Computed values

According to DFT (r2SCAN), monoclinic phosphorus pentoxide (P$_{2}$O$_{5}$) (C2/c) has a net magnetization of 0.0 μB per atom. At the DFT (r2SCAN) level, tetragonal Mn$_{3}$CuPo$_{4}$ (P4/nmm) shows a μ_0M (r2SCAN) of 0.00 T. According to r²SCAN+rVV10, triclinic zirconyl oxalate (ZrO(C$_{2}$O$_{4}$)) (P-1) has a calculated direct band gap of 3.54 eV. According to DFT (r2SCAN), monoclinic Pd$_{8}$Ag$_{9}$Ga$_{15}$ (C2/m) (spin polarization neglected) has a formation energy per atom of -0.3 eV per atom. According to DFT (r2SCAN), monoclinic K$_{3}$BI$_{6}$ (C2/m) has a density ρ of 3.15 g/cm³ and a cohesive energy per atom of 2.66 eV per atom. According to HSE06+D3, orthorhombic FeSnSe$_{3}$ (C222) has a calculated band gap of 1.9 eV. According to r²SCAN+rVV10, orthorhombic BiZn$_{2}$RhO$_{5}$ (Cmmm) has a volume of 12 Å^3/atom. At the r²SCAN+U level, orthorhombic Li$_{2}$CrO$_{3}$ (Fddd) shows a maximum local moment m$_{max}$ of 1.67 Bohr magnetons, a μ$_{0M}$ of 0.00 T and an energy advantage of parallel spin alignment over the best alternative arrangement of -9 meV per magnetic atom. At the DFT (r2SCAN) level, orthorhombic La$_{7}$B (Pmm2) shows a formation energy per atom of -0.1 eV per atom. At the DFT (r2SCAN) level, hexagonal InAlO$_{3}$ (P6$_{3}$/mmc) shows a volume of 11 Å^3/atom. According to DFT (r2SCAN), hexagonal NiAl$_{2}$ (P-62m) has an incompressibility of 141 GPa. At the r²SCAN+rVV10 level, orthorhombic NiNb$_{8}$Si$_{2}$Te$_{8}$ (I222) shows an incompressibility of 40 GPa. According to DFT (r2SCAN), tetragonal magnesium sulfide (MgS) (I4/mcm) has a high-frequency dielectric constant ε$_{∞}$ (r2SCAN) of 3.67. In the lab, MgS (rock-salt, Fm-3m) shows an electronic permittivity of 5.11. At the r²SCAN+rVV10 level, rhombohedral HgZnSe$_{2}$ (R3m) shows a modulus of rigidity (G) of 19 GPa and a modulus of elasticity of 51 GPa. At the DFT (r2SCAN) level, ZnAlGeN3 (Cc) shows a density ρ of 5.18 g/cm³, an energy above the lowest-energy combination of other phases of 5 meV per atom and a cohesive energy per atom of 4.65 eV per atom. At the r²SCAN+U level, tetragonal Al$_{2}$WO$_{6}$ (P4$_{2}$/mnm) shows an incompressibility of 242 GPa.